Simulation summary

crystal; space group; case; method; result
AuCdCuGeTe4; No. 82; fixed CuAuCdSiTe4 cell; r²SCAN; lowest q = 0 optical phonon frequency ν_opt (minus sign if imaginary) 23.51 cm^-1
CGe5Si2; No. 35; -; PET-OMat-S (machine-learned potential); lowest q = 0 optical phonon frequency ν_opt (minus sign if imaginary) 87.15 cm^-1
CoPdNi4; Cmmm; +2.25% biaxial strain in the (001) plane; r²SCAN; lowest q = 0 optical phonon frequency ν_opt (minus sign if imaginary) 134.4 cm^-1
MgS2Zn; No. 122; -; r²SCAN; "lowest q = 0 optical phonon frequency ν_opt (minus sign if imaginary) 102.7 cm^-1; ⟨ε_∞⟩ 4.507; zero-frequency electronic refractive index (directional average) 2.123; extraordinary minus ordinary refractive index 0.015"